Calculated properties

TiN(100) (clean surface), reaction RuO4 → RuO3* + O* at a full inhibitor layer of pivalic acid (bound by tBuCOOH → C5H9O2* + ½ H2; 3.9 per nm²), 1.78 nm² supercell by rev-vdW-DF2//r2SCAN+rVV10 (remark: not checked against measurements; the reference layer relaxed to a lower form) => ΔE_r for forming the adsorbed products from the non-interacting reactants -2.38 eV
cubic Y2O3 [Ia-3], Pt on Y's site, on the 24d site with 6 O neighbours at a mean 2.28 Å by DD-RSH-CAM => d_NN(Pt–O) at q = 0 2.03 angstrom, Pt displacement from the ideal lattice site, charge state 0 0.15 angstrom, d_NN(Pt–O) at q = -1 2.00 angstrom, Pt displacement from the ideal lattice site, charge state -1 0.84 angstrom, d_NN(Pt–O) at q = -3 2.02 angstrom, Pt displacement from the ideal lattice site, charge state -3 1.32 angstrom